Simulation summary

At the DFT-LDA level, a (010)-oriented ordered W0.5Mo0.5Si2 surface (No. 65) (film 11.7 angstroms in thickness) shows a density of states within about 0.2 eV of the Fermi level of 0.420 states/eV per atom.
At the DFT (PBE) level, ScBS3 (No. 119) (remark: doubtful) shows a density of states within about 0.2 eV of the Fermi level of 0.237 states/eV per atom.
At the PET-OMat-S (machine-learned potential) level, Pb2CGe (No. 160) (remark: without LO-TO splitting) shows a highest zone-center phonon of 414 cm-1.
According to DFT (PBEsol), a neutral Ge vacancy (next to 2 S and 3 Se) in a sheet of Ge4SSe3 (32-atom cell) has a work function of 4.81 eV.